{"formula": "Pb2ZnF6", "sg": "Immm", "xc": "LDA", "directionally averaged hole effective mass (harmonic mean) [m₀]": 2.748}
{"formula": "NaLiBr2", "sg": "P4/mmm", "xc": "LDA", "directionally averaged hole effective mass (harmonic mean) [m₀]": 0.830, "GH [GPa]": 17.20, "Hill Young's modulus EH [GPa]": 43.12, "elastic modulus C11 [GPa]": 51.25, "elastic modulus C12 [GPa]": 23.77}
{"formula": "copper(I) tetrachloroaluminate", "sg": "P-42c", "case": "under +4.5% shear between [001] and [110]", "xc": "PBEsol+D3(BJ)", "directionally averaged hole effective mass (harmonic mean) [m₀]": 2.518}
{"formula": "Sn2ZrSiO6", "sg": "Amm2", "case": "lattice parameters set to Ge2ZrSiO6 values", "xc": "GGA-PBEsol", "directionally averaged hole effective mass (harmonic mean) [m₀]": 0.420}
{"formula": "Ge3Si3N8", "sg": "Pm", "case": "ε_biax = +1.5% in the (001) plane", "xc": "r²SCAN", "directionally averaged hole effective mass (harmonic mean) [m₀]": 1.186, "avg. in-plane stress (+ = tension) [GPa]": 6.122}
{"formula": "Ca2In2O5", "sg": "Ima2", "xc": "r²SCAN", "remark": "doubtful", "directionally averaged hole effective mass (harmonic mean) [m₀]": 0.916}
{"formula": "rock-salt MgSe", "sg": "Fm-3m", "xc": "r²SCAN", "directionally averaged hole effective mass (harmonic mean) [m₀]": 0.405}
{"formula": "tin dioxide", "sg": "P3221", "xc": "GLLB-SC", "remark": "doubtful", "directionally averaged hole effective mass (harmonic mean) [m₀]": 3.278}
{"formula": "NaMgBO3", "sg": "C2/c", "case": "+1% [100] uniaxial strain, lateral dimensions fixed", "xc": "GGA-PBE", "directionally averaged hole effective mass (harmonic mean) [m₀]": 1.595, "energy relative to the unstrained structure [meV atom⁻¹]": 0.676, "uniaxial normal stress (compression negative) [GPa]": 2.327}
{"formula": "Zr2SnTiO8", "sg": "I-42m", "xc": "r²SCAN", "remark": "doubtful", "directionally averaged hole effective mass (harmonic mean) [m₀]": 1.997}
{"formula": "Al3SbAs2", "sg": "P3m1", "xc": "r²SCAN+D3(BJ)", "directionally averaged hole effective mass (harmonic mean) [m₀]": 0.267}
{"formula": "ZrNbNO3", "sg": "P21", "xc": "GGA-PBEsol", "directionally averaged hole effective mass (harmonic mean) [m₀]": 1.805, "GH [GPa]": 103.9, "Hill Young's modulus EH [GPa]": 269.3, "Poisson's ratio (Voigt–Reuss–Hill average)": 0.296, "longitudinal sound velocity vl (polycrystalline) [km s⁻¹]": 7.659}
{"formula": "HgZnF4", "sg": "Cmmm", "xc": "LDA", "directionally averaged hole effective mass (harmonic mean) [m₀]": 2.343}
{"formula": "GeTiO3", "sg": "Pm-3m", "xc": "GGA-PBE", "remark": "doubtful", "directionally averaged hole effective mass (harmonic mean) [m₀]": 1.486}
{"formula": "Cd3HgS2Se2", "sg": "Pmm2", "case": "ε_biax = +1.5% in the (100) plane, all other strains zero", "xc": "PBE+D3(BJ)", "remark": "doubtful: the gap is so narrow that the bands may be inverted", "directionally averaged hole effective mass (harmonic mean) [m₀]": 0.114}
{"formula": "LiBiZrTiO6", "sg": "Cm", "xc": "GGA-PBE", "directionally averaged hole effective mass (harmonic mean) [m₀]": 1.864}
{"formula": "InGa3P4", "sg": "R3m", "case": "uniaxial strain ε = +2.4% along [1-100]", "xc": "RPBE", "directionally averaged hole effective mass (harmonic mean) [m₀]": 0.209}
{"formula": "CSiO4", "sg": "Imm2", "xc": "r²SCAN", "remark": "doubtful", "directionally averaged hole effective mass (harmonic mean) [m₀]": 1.530}
{"formula": "SnGeSi2O8", "sg": "C2", "case": "uniaxial strain ε = +1.6% along [100]", "xc": "r²SCAN", "directionally averaged hole effective mass (harmonic mean) [m₀]": 3.386}
{"formula": "titanium orthosilicate", "sg": "Pmma", "case": "ε_biax = +2.25% in the (001) plane", "xc": "GGA-PBE", "remark": "doubtful", "directionally averaged hole effective mass (harmonic mean) [m₀]": 1.354}
{"formula": "Rh2O3(III)-type indium(III) oxide", "case": "ε_biax = +3% in the (001) plane, all other strains zero", "xc": "GGA-PBE", "directionally averaged hole effective mass (harmonic mean) [m₀]": 2.469, "avg. in-plane stress (+ = tension) [GPa]": 8.456}
{"formula": "yttrium niobate", "sg": "P-4m2", "xc": "GGA-PBEsol", "directionally averaged hole effective mass (harmonic mean) [m₀]": 1.439}
{"formula": "Ga3P2As", "sg": "Imm2", "xc": "GGA-PBE", "directionally averaged hole effective mass (harmonic mean) [m₀]": 0.150}
{"formula": "Sb2O5", "sg": "P21/c", "xc": "r²SCAN", "remark": "doubtful", "directionally averaged hole effective mass (harmonic mean) [m₀]": 1.233}